DFT results

WC run on ZrTi4SiN2 (space group P-6m2, No. 187) finished: calculated band gap = 0.00 eV
LDA run on C6N4 (space group Pm-3m, No. 221) finished: calculated band gap = 2.98 eV
rev-vdW-DF2 run on zincblende HgO finished: calculated band gap = 0.00 eV [lab value: HgO (montroydite, Pnma): band gap = 1.9 eV]
HSE06 run on VCrF6 (space group R-3, No. 148), on the lattice of CrMoF6 finished: calculated band gap = 3.71 eV
LC-ωPBE run on CF-type Al2CaO4, at 12 GPa finished: calculated band gap = 12.69 eV
DD-r2SCANH run on CCl3F3Ge (space group C2/m), +1% uniaxial strain along [100] finished: calculated band gap = 9.31 eV
r2SCAN run on Sc2SbBi (space group R-3m, No. 166) finished: calculated band gap = 0.00 eV
optB86b-vdW run on Al4Co2Sc3 (space group P-6, No. 174), spins alternating (0001) planes finished: calculated band gap = 0.00 eV
PBEsol run on Hf2GeSiO8 (space group I-4), +1% biaxial strain in the (001) plane finished: calculated band gap = 4.41 eV
r2SCAN run on Ag3SO3F3 (space group R3, No. 146) finished: calculated band gap = 0.52 eV
HSE06 run on CuCN (space group P6mm), +2.4% biaxial strain in the (11-20) plane, other dimensions held finished: calculated band gap = 3.22 eV
optB86b-vdW run on NiPt2Rh3 (space group P3m1, No. 156) (remark: not the ground state) finished: calculated band gap = 0.00 eV